Calculated properties

| Crystal | System | Functional | Remark | Result |
|---|---|---|---|---|
| bare TiN(100) surface | MoO2Cl2 adsorbed, 1.16 nm² supercell | transition-state theory on rev-vdW-DF2//r²SCAN+rVV10 | not checked against measurements | Arrhenius activation energy of molecular desorption at 250 °C 4.06 eV; log10 k_des (k_des in s⁻¹) for desorption of the intact molecule at 150 °C -29.5; log10 k_des (k_des in s⁻¹) for desorption of the intact molecule at 250 °C -20.3; log10 k_des (k_des in s⁻¹) for desorption of the intact molecule at 350 °C -14.0; log10 k_des (k_des in s⁻¹) for desorption of the intact molecule at 450 °C -9.5 |
| low-density a-InGaZnO₄ model with ρ = 4.75 g·cm⁻³ | Zn atom (bonded to 4 O; 2.76 Å from the defect) at interstitial H (charge +1; as a hydroxyl; nearest metals Zn at 2.4 Å, In at 2.5 Å, Zn at 2.8 Å, Zn at 2.9 Å and Ga at 3.2 Å) | DFT-r2SCAN | not checked against measurements; a learned potential made the glass; includes a lasting rearrangement of the glass; without the cell's charged background, about 0.2 eV higher per unit of positive charge; with the core hole its sign may differ | initial-state contribution to the Zn 1s binding energy shift from the average over Zn atoms in the defect-free film -0.21 eV; Zn 1s binding energy shift without final-state effects, relative to the same atom in the absence of the defect 0.20 eV |